Calculated properties

crystal  system  functional  remark  result
Pca2_1 HfO$_2$ (001) slab in vacuum (6 cation layers)  1 O²⁻ relocated to the positive face from the negative face for every 52 Å², 1 by 2 surface cell, polar direction parallel to c  r²SCAN+rVV10  not checked against measurements; the k-mesh can miss a band edge  ionization energy at the positive polar face 7.59 eV; ionisation energy at the polarisation's negative face 8.11 eV; electron affinity (EA) on the face with positive polarisation charge 3.36 eV; P− surface electron affinity 3.88 eV; calculated electronic band gap (counting any surface states) 4.2 eV
Pca2_1 Hf$_{0.5}$Zr$_{0.5}$O$_2$ (110) slab in vacuum (8 cation layers)  polar axis along c, alternating Hf and Zr planes, 1 HF adsorbed per 37 Å² surface cell on each side  HSE06 on r²SCAN+rVV10 geometries  this method missed its lab check; sensitive to the arrangement of H; the k-mesh can miss a band edge  depth of the bulk valence band maximum below the average of the two surface vacuum levels 8.37 eV
Pca2_1 ZrO$_2$ (110) slab in vacuum (5 cation layers)  bulk P ∥ c, clean slab  r²SCAN+rVV10  the same calculation in HSE06 missed its lab check; the k-mesh can miss a band edge  bulk-referenced ionization potential on the side with the higher vacuum level 6.23 eV; bulk-referenced ionization potential on the side with the lower vacuum level 6.11 eV